Computed values

An O atom (bonded to 1 In and 2 Zn at 1.88 to 2.01 Å) in InGaZnO4 (amorphous, low density, 4.75 g/cm³) (pristine, quenched model 8) was studied in r2SCAN (remark: such values missed their lab check; a learned potential made the glass), where its ¹⁷O quadrupolar coupling constant C_Q equals 5.00 MHz and its quadrupolar asymmetry equals 0.68.
The etch step (*Si)2(*SiH)SiH + Br2(g) → (*Si)2(*SiH)SiBr + HBr(g) (Br2 replacing H) on Si(100)-(2×1):H with one H on each dimer atom (periodic surface cell, 1.18 nm² in area) was studied in r2SCAN+rVV10 (remark: not checked against measurements), where its binding energy of the reactant on the surface before reaction (negative if bound) equals -0.36 eV.